{"compound": "Ag2RhY", "space_group": "I4/mmm, No. 139", "method": "DFT-r2SCAN", "Drude plasma frequency [eV]": 4.35, "r.m.s. Fermi speed [×10⁵ m/s]": 6.60, "electrical resistivity times electron MFP [×10⁻¹⁶ Ω m²]": 17.9, "lowest Drude plasma frequency [eV]": 4.10, "ω_p,max [eV]": 4.81, "ρλ along the most favorable axis [×10⁻¹⁶ Ω m²]": 14.0}